[DFT-LDA] CdRb2O2 (Ibam, No. 72): lowest optical phonon at the zone centre (negative if imaginary) = -39.57 cm⁻¹
[MACE-MPA-0 (machine-learned potential)] PdPt6Ti (P4/mmm, No. 123), -1% biaxial strain in the (001) plane: lowest optical phonon at the zone centre (negative if imaginary) = 77.79 cm⁻¹
[HSE06 hybrid DFT] Ta2Pb2CGe3 (Pmm2): lowest optical phonon at the zone centre (negative if imaginary) = -108.7 cm⁻¹
[HSE06 hybrid DFT] RuLaBa2O6 (P-1, No. 2) (remark: not the ground state): lowest optical phonon at the zone centre (negative if imaginary) = 43.32 cm⁻¹
[HSE06+D3(BJ)] NbS2F2 (P-1, No. 2), at 4 GPa: lowest optical phonon at the zone centre (negative if imaginary) = 134.5 cm⁻¹
[GGA-PBEsol] In2Se (P-3m1, No. 164), on the lattice of In2Te: lowest optical phonon at the zone centre (negative if imaginary) = 66.09 cm⁻¹
[rVV10] MoMgO4 (C2/c, No. 15): lowest optical phonon at the zone centre (negative if imaginary) = 97.60 cm⁻¹
[r2SCAN meta-GGA] AlSbO4 (P2/c): lowest optical phonon at the zone centre (negative if imaginary) = 181.6 cm⁻¹, mean electronic relative permittivity = 3.752, long-wavelength refractive index (mean over directions) = 1.937
[HSE06 hybrid DFT] RbLi2CuS2 (I4/mmm): lowest optical phonon at the zone centre (negative if imaginary) = -25.56 cm⁻¹
[HSE06 hybrid DFT] AuCuIn2 (Amm2, No. 38): lowest optical phonon at the zone centre (negative if imaginary) = 47.79 cm⁻¹
[SevenNet-0 (machine-learned potential)] InMg3N3 (P4/mmm, No. 123): lowest optical phonon at the zone centre (negative if imaginary) = 65.22 cm⁻¹
[r2SCAN meta-GGA] YLi2O6I (R-3, No. 148): lowest optical phonon at the zone centre (negative if imaginary) = 161.9 cm⁻¹, mean electronic relative permittivity = 3.397, long-wavelength refractive index (mean over directions) = 1.843, birefringence (extraordinary less ordinary index) = 0.029